Simulation summary

a-Si3N4 surface bearing 4.3 NH2 groups and 4.3 NH groups per nm², bis(ethylcyclopentadienyl)ruthenium adsorbed on a full inhibitor layer of CF3COOH (bound by CF3COOH + NH2* → C2O2F3* + NH3; 3.4 per nm²), 1.16 nm² cell | r2SCAN+rVV10 (remark: one patch of a glass that a learned potential made; the slab has a lower form) | shortest distance from the molecule's H to an inhibitor's F: 2.35 Å | z(Ru, precursor) − z(top heavy atom, undisturbed layer): 0.6 Å | net charge of the adsorbed molecule by Bader charge analysis: 0.06 e